Computed values

[r2SCAN+SOC] Ni2In-type strontium dihydride, mobile holes (h⁺): Seebeck coefficient at 900 K (doping 1e+18 per cm³) = 554 μV/K, Seebeck coefficient at 900 K (doping 1e+19 per cm³) = 356 μV/K, Seebeck coefficient at 900 K (doping 1e+20 per cm³) = 168 μV/K
[r2SCAN+SOC] CuAlTeS (Cc), electrons: highest power factor over relaxation time (300 K) = 11 ×10¹⁰ W/(m K² s), highest power factor over relaxation time (600 K) = 31 ×10¹⁰ W/(m K² s), highest power factor over relaxation time (900 K) = 59 ×10¹⁰ W/(m K² s)